Computed values

We ran LAK ΔSCF on r2SCAN geometries on an O atom (neighbours In at 2.04 Å (which has 4 O), Zn at 2.05 Å (5 O), Zn at 2.06 Å (4 O), In at 2.20 Å (4 O); 2.32 Å from the defect) at an O vacancy holding one H (charge +1; as H on metal; the missing O was bonded to 4 In; nearest metals In at 1.9 Å, In at 2.2 Å, In at 2.5 Å, Zn at 2.9 Å and In at 2.9 Å) in amorphous indium-zinc oxide (1:2 In:Zn) (remark: not checked against measurements; a learned potential made the glass; without the cell's charged background, about 0.2 eV higher per unit of positive charge) and found that its O 1s core-level binding energy shift relative to the O average in the defect-free film is 0.38 eV. We ran r2SCAN with HSE06 band edges on a Mo atom occupying a Ti lattice site (Mo(Ti)) in rutile TiO2 and found that its most positive stable charge is 2 e and its lowest thermodynamically stable charge state is -1 e. When the reaction Hf(MeCp)2Me(OMe) → Hf(MeCp)2(OMe)* + Me* (Hf(MeCp)2Me(OMe) = methoxo(methyl)bis(methylcyclopentadienyl)hafnium) at a full inhibitor layer of butanal (bound by butanal → C4H7O* + ½ H2; 4.0 per nm²), less one molecule per cell, on bare W(110) (1.48 nm² cell) is calculated with r2SCAN+rVV10 (remark: not checked against measurements; from a constrained structure, not a true saddle; the inhibitors move aside, over an unknown barrier), the transition-state energy referenced to the reactants at infinite separation is 1.84 eV, the energy barrier with respect to the adsorbed state is 2.97 eV and the ΔE_TS, inhibited minus uninhibited surface, each at its best site is 4.93 eV. We ran r2SCAN+rVV10 on the reaction [C5H7O2]* + Hf(OiPr)4 → OiPr* + [C5H7O2]Hf(OiPr)3* (Hf(OiPr)4 = tetraisopropoxohafnium) at a full inhibitor layer of acetylacetone (enol) (bound by Hacac → C5H7O2* + ½ H2; 2.7 per nm²) on bare Cu(111) slab (simulation cell cross-section 1.48 nm²) (remark: an unconfirmed saddle) and found that its shorter forming-or-breaking Hf-O distance at the TS is 2.13 Å, its TS Hf···O distance, longer reacting contact is 3.05 Å and its reacting O-Cu distance at the transition state is 2.08 Å.